Calculated properties

- CaCu5-type Cu5La, (11-20) top surface, current in that plane and perpendicular to [0001], single crystal with fully diffuse surfaces: r2SCAN + a Boltzmann size-effect model (remark: not checked against measurements; its bulk resistivity comes from a calculation that missed its lab check; the phonons aren't converged) electrical resistivity as a 5 nm thin film at 295 K 48.6 μΩ-cm, electrical resistivity as a 10 nm thin film at 295 K 40.9 μΩ-cm, electrical resistivity as a 20 nm thin film at 295 K 37.1 μΩ-cm
- L21 GaNi2Sc, (111) top surface, current in that plane and perpendicular to [10-1], single crystal with fully diffuse surfaces: r2SCAN + a Boltzmann size-effect model (remark: not checked against measurements; its bulk resistivity comes from a calculation that missed its lab check) electrical resistivity as a 5 nm thin film at 295 K 34.2 μΩ-cm, electrical resistivity as a 10 nm thin film at 295 K 27.5 μΩ-cm, electrical resistivity as a 20 nm thin film at 295 K 24.3 μΩ-cm